Within hybrid DFT (HSE06), orthorhombic In1 O4 Pr1 Sr1 in P2₁2₁2₁ (remark: 4f moments left out) is found to have a magnetic moment of 0.0 μB per atom.
HfIrGa in P-62m was studied in DFT (r2SCAN) (remark: the magnetic order is undecided), where its magnetic moment equals 0.0 μB per atom.
Within hybrid DFT (HSE06), Nd3Si2S8Br in C2/c (remark: 4f moments left out) is found to have a magnetic moment of 0.0 μB per atom.
Within DFT (r2SCAN), fcc Tb (remark: 4f moments left out) is found to have a magnetic moment of 0.0 μB per atom. In the lab, Tb (phase not stated) shows a saturation moment per atom of 9.34 μB (ground state).
Within DFT (r2SCAN), hexagonal Ga4 Se3 Te1 in P6₃mc is found to have a magnetic moment of 0.0 μB per atom.
tetragonal Mo3 O10 Sr4 in I4/mmm was studied in DFT (r2SCAN), where its magnetic moment equals 0.0 μB per atom.
Within hybrid DFT (HSE06), orthorhombic In6 O13 Sr4 in Iba2 is found to have a magnetic moment of 0.0 μB per atom.
orthorhombic Ir4 Mn1 V3 in Cmmm was studied in DFT (r2SCAN), where its magnetic moment equals 0.1 μB per atom.
Within DFT (r2SCAN), monoclinic Cs1 In5 S8 in C2/m is found to have a magnetic moment of 0.0 μB per atom.
orthorhombic B3 H8 Na1 in Pmmn was studied in r²SCAN+rVV10, where its magnetic moment equals 0.0 μB per atom.
monoclinic Br6 Pb4 Te1 in Cm was studied in r²SCAN+rVV10, where its magnetic moment equals 0.0 μB per atom.
Within DFT (r2SCAN), BaCa2Zn2 in Cmmm is found to have a magnetic moment of 0.0 μB per atom.
Within vdW-DF-cx, trigonal Bi2 Mg2 Te5 in P-3m1 is found to have a magnetic moment of 0.0 μB per atom.
Within DFT (r2SCAN), monoclinic Au2 Bi2 Tl1 in C2/m is found to have a magnetic moment of 0.0 μB per atom.
Within hybrid DFT (HSE06), hedenbergite (CaFeSi₂O₆) is found to have a magnetic moment of 0.0 μB per atom.
Within r²SCAN+rVV10, Cu2PdTe6 in P-31m is found to have a magnetic moment of 0.0 μB per atom.